Calculated properties

Si replacing Y in C-type Y2O3 (charge +2, spin 1/2, on the Y site with 6 O at a mean 2.28 Å, about C1 symmetry, nucleus: Y with 6 O at 2.21 to 2.48 Å, 2.23 Å from the atom with the most spin) was studied in DFT-HSE06 (remark: the isotropic part lacks core polarization), where its smallest-magnitude principal component of A(⁸⁹Y) equals 8.29 MHz, its ⁸⁹Y principal hyperfine coupling constant (intermediate in magnitude) equals 8.47 MHz and its largest-magnitude principal component of A(⁸⁹Y) equals 8.91 MHz.
Within DFT-HSE06, Si replacing Hf complexed with Y replacing Hf in hafnium oxide HfO2 in No. 29 (charge 0, spin 1/2, about C1 symmetry, nucleus: Y with 8 O at 2.21 to 2.81 Å, part of the defect, 4.44 Å from the atom with the most spin) (remark: a lower, rearranged state exists; the electron may be partly the host's own; the isotropic part lacks core polarization) is found to have a smallest-magnitude principal component of A(⁸⁹Y) of 0.08 MHz, a ⁸⁹Y principal hyperfine coupling constant (intermediate in magnitude) of 0.11 MHz and a largest-magnitude principal component of A(⁸⁹Y) of 0.18 MHz.